Calculated properties

## indium monophosphide (InP) in F-43m, no. 216, periodically ordered alloy containing 1 Bi_P per 8 P lattice sites, cell formula In8P7Bi, SG F-43m, charge 0, tensile axis [111], other σ_ij = 0
r2SCAN results
relative change in volume ΔV/V_0 under 15% tensile strain: 10.3 %
relative change in volume ΔV/V_0 under 16.2% tensile strain: 11.5 %
relative change in volume ΔV/V_0 under 17.5% tensile strain: 12.8 %

## TiO2 in P42/mnm, rutile-type structure, in tension along [001], other stresses relaxed
r2SCAN results
remark: past the first instability in r2SCAN
relative change in volume ΔV/V_0 under 15% tensile strain: 4.7 %
relative change in volume ΔV/V_0 under 17.5% tensile strain: 5.8 %
relative change in volume ΔV/V_0 under 20% tensile strain: 6.9 %
relative change in volume ΔV/V_0 under 22.5% tensile strain: 8.1 %
relative change in volume ΔV/V_0 under 25% tensile strain: 9.3 %
relative change in volume ΔV/V_0 under 27.5% tensile strain: 10.6 %

## In in I4/mmm, body-centred tetragonal structure, in shear on (011) along [100], other stresses relaxed
r2SCAN results
remark: in r2SCAN the structure is unstable, or nearly so, even before it's strained
shear-induced dilatation at 1.4% shear strain: 0.0 %
shear-induced dilatation at 3.5% shear strain: 0.1 %
shear-induced dilatation at 5.2% shear strain: 0.2 %
shear-induced dilatation at 6.1% shear strain: 0.2 %
shear-induced dilatation at 7% shear strain: 0.3 %
shear-induced dilatation at 7.4% shear strain: 0.4 %

## chromium disilicide (CrSi2) in P6222, no. 180, C40 phase, under uniaxial tensile stress along [2-1-10]
r2SCAN results
relative change in volume ΔV/V_0 under 15% tensile strain: 11.0 %
relative change in volume ΔV/V_0 under 17.5% tensile strain: 12.7 %
relative change in volume ΔV/V_0 under 20% tensile strain: 14.3 %
relative change in volume ΔV/V_0 under 22.5% tensile strain: 15.8 %

## niobium disilicide (NbSi2) in P6222, no. 180, C40 crystal, shear plane (11-20), shear direction [0001], cell otherwise free to relax
r2SCAN results
shear-induced dilatation at 1.4% shear strain: 0.0 %
shear-induced dilatation at 3.5% shear strain: 0.0 %
shear-induced dilatation at 7% shear strain: 0.1 %
shear-induced dilatation at 10.5% shear strain: 0.4 %
shear-induced dilatation at 14% shear strain: 0.7 %
shear-induced dilatation at 17.5% shear strain: 1.2 %

## vanadium(IV) carbide (VC) in Fm-3m, no. 225, under uniaxial tension along [111], all other stress components relaxed
r2SCAN results
remark: run without spin, though a magnetic state lies lower at the highest stress; past the first instability in r2SCAN
relative change in volume ΔV/V_0 under 25% tensile strain: 12.8 %
relative change in volume ΔV/V_0 under 27.5% tensile strain: 13.7 %
relative change in volume ΔV/V_0 under 30% tensile strain: 14.7 %
relative change in volume ΔV/V_0 under 32.5% tensile strain: 15.3 %
relative change in volume ΔV/V_0 under 35% tensile strain: 15.6 %
relative change in volume ΔV/V_0 under 37.5% tensile strain: 15.8 %

## Mo3Al in Pm-3n, no. 223, Cr3Si-type crystal, [100] tensile test, cell otherwise free to relax
r2SCAN results
remark: past the first instability in r2SCAN
relative change in volume ΔV/V_0 under 20% tensile strain: 12.4 %
relative change in volume ΔV/V_0 under 22.5% tensile strain: 14.0 %
relative change in volume ΔV/V_0 under 25% tensile strain: 15.5 %
relative change in volume ΔV/V_0 under 27.5% tensile strain: 17.2 %
relative change in volume ΔV/V_0 under 30% tensile strain: 18.8 %
relative change in volume ΔV/V_0 under 32.5% tensile strain: 20.4 %

## platinum dialuminide (PtAl2) in Fm-3m, no. 225, CaF2 prototype, biaxial strain ε_xx = ε_yy > 0 with σ_zz = 0, z normal to (100)
r2SCAN results
change in volume when biaxially strained by 0.8%: 0.6 %
change in volume when biaxially strained by 2%: 1.6 %
change in volume when biaxially strained by 4%: 3.6 %
change in volume when biaxially strained by 6%: 5.8 %
change in volume when biaxially strained by 8%: 8.2 %
change in volume when biaxially strained by 10%: 10.8 %

## tungsten(IV) sulfide (WS2) in P63/mmc, no. 194, 2H polytype, [0001] uniaxial tension, all other stress components zero
r2SCAN+rVV10 results
relative change in volume ΔV/V_0 under 1% tensile strain: 0.9 %
relative change in volume ΔV/V_0 under 2.5% tensile strain: 2.4 %
relative change in volume ΔV/V_0 under 5% tensile strain: 4.8 %
relative change in volume ΔV/V_0 under 7.5% tensile strain: 7.2 %
relative change in volume ΔV/V_0 under 8.8% tensile strain: 8.5 %
relative change in volume ΔV/V_0 under 10% tensile strain: 9.7 %

## BAs in F-43m, in compression along [110], other stresses relaxed
r2SCAN results
relative volume change at 0.8% compressive strain: -0.6 %
relative volume change at 2% compressive strain: -1.5 %
relative volume change at 4% compressive strain: -3.1 %
relative volume change at 6% compressive strain: -4.7 %
relative volume change at 8% compressive strain: -6.2 %
relative volume change at 10% compressive strain: -7.9 %

## indium mononitride (InN) in P63mc, no. 186, wurtzite, uniaxial tension along [10-10], all other stress components relaxed
r2SCAN results
relative change in volume ΔV/V_0 under 15% tensile strain: 4.9 %
relative change in volume ΔV/V_0 under 16.2% tensile strain: 4.6 %
relative change in volume ΔV/V_0 under 16.9% tensile strain: 4.4 %
relative change in volume ΔV/V_0 under 17.2% tensile strain: 3.8 %

## tantalum trialuminide (TaAl3) in I4/mmm, no. 139, TiAl3-type (D022) structure, pulled in tension along [001] under a constant hydrostatic pressure of 4 GPa, other stresses allowed to relax, with stress and strain zeroed at the pressurized state
r2SCAN results
relative change in volume ΔV/V_0 under 1% tensile strain: 0.7 %
relative change in volume ΔV/V_0 under 2.5% tensile strain: 1.7 %
relative change in volume ΔV/V_0 under 5% tensile strain: 3.6 %
relative change in volume ΔV/V_0 under 7.5% tensile strain: 5.5 %
relative change in volume ΔV/V_0 under 10% tensile strain: 7.4 %
relative change in volume ΔV/V_0 under 12.5% tensile strain: 9.5 %

## BeSe in F-43m, in shear on (111) along [1-10], other stresses relaxed
r2SCAN results
shear-induced dilatation at 38.5% shear strain: -1.3 %
shear-induced dilatation at 39.4% shear strain: -1.0 %

## cadmium(II) telluride (CdTe) in F-43m, no. 216, pure shear stress on the (110) plane in the [001] direction
r2SCAN results
shear-induced dilatation at 21% shear strain: -1.4 %
shear-induced dilatation at 24.5% shear strain: -2.4 %
shear-induced dilatation at 25.4% shear strain: -3.4 %

## gallium(III) antimonide (GaSb) in F-43m, no. 216, under uniaxial tension along [210], all other stress components relaxed
r2SCAN results
relative change in volume ΔV/V_0 under 15% tensile strain: 7.3 %
relative change in volume ΔV/V_0 under 17.5% tensile strain: 8.1 %
relative change in volume ΔV/V_0 under 20% tensile strain: 8.7 %
relative change in volume ΔV/V_0 under 22.5% tensile strain: 8.2 %
relative change in volume ΔV/V_0 under 25% tensile strain: 7.4 %
relative change in volume ΔV/V_0 under 27.5% tensile strain: 5.3 %

## InAs in F-43m, in compression along [111], other stresses relaxed
r2SCAN results
relative volume change at 12% compressive strain: -6.0 %
relative volume change at 14% compressive strain: -6.9 %
relative volume change at 16% compressive strain: -7.8 %
relative volume change at 18% compressive strain: -8.9 %